With RPBE, we obtain for Ge diffusion along the coincidence interface of Cu(111) with Ta-terminated WC-type TaN(0001) (matched at 4:3 surface cells, rotated by 30°, TaN strained by -0.6% and -0.6%) (remark: the same calculation in r2SCAN missed its lab check; an idealized interface; may depend on the cell's width) a migration barrier of the Ge interstitial or interstitialcy (along [-101]) of 0.19 eV and a migration barrier of the Ge interstitial or interstitialcy (along [1-21]) of 0.19 eV.
With GGA-PBEsol, we obtain for germanium migration along a Σ5 [001](310) symmetric tilt grain boundary of bcc-Mo (remark: the same calculation in r2SCAN missed its lab check) a migration barrier of the Ge interstitial or interstitialcy (along [001]) of 1.13 eV and a migration barrier of the Ge interstitial or interstitialcy (along [1-30]) of 1.13 eV.